First-principles data

Q: What does DFT-r2SCAN give for CuGaSeTe (I2_12_12_1, No. 24)?
A: The formation energy is -0.44 eV/atom.

Task: estimate the DFT-PBEsol result for TaNbSi (Fmmm, No. 69).
Answer: formation energy -0.62 eV/atom

Q: What does DFT-HSE06 give for SrNiIn (Pnma) (remark: doubtful: it includes the strain energy of another functional's geometry)?
A: The formation energy is -0.26 eV/atom.

Q: What does DFT-r2SCAN give for SrSn2Te3 (C2/m, No. 12)?
A: The formation energy is -0.82 eV/atom.

Task: estimate the DFT-HSE06 result for Sc3MnAl3Si2 (P-62m, No. 189) (remark: not the ground state; doubtful: it includes the strain energy of another functional's geometry).
Answer: formation energy -0.58 eV/atom

Task: estimate the DFT (LDA) result for Fe3CoB4 (Cm, No. 8) (remark: doubtful: it includes the strain energy of another functional's geometry).
Answer: formation energy -0.49 eV/atom

Q: What does r2SCAN+SOC give for Sr2AuIn3 (Cm, No. 8) (remark: doubtful: it includes the strain energy of another functional's geometry)?
A: The formation energy is -0.67 eV/atom.

Q: What does DFT-HSE06 give for BaNiGa2 (R-3m) (remark: doubtful: it includes the strain energy of another functional's geometry)?
A: The formation energy is -0.40 eV/atom.